amorphous SiO2 with 4.1 OH/nm², band of the Ru-C stretch of CH bonded to two C and Ru (the lower in wavenumber of 2 such; one mode per cell) at the reacting site before the step O-H* + O-Ru(EtCp)* → (O)2Ru* + EtCpH (earlier: Ru(EtCp)(dmpd) binds at O-H and loses dmpd as Hdmpd; dmpd = 2,4-dimethylpentadienyl), 1.5 nm² cell
functional: rev-vdW-DF2
remark: one small patch, and a learned potential made the glass
bond length averaged over the stretching bonds: 2.128 Å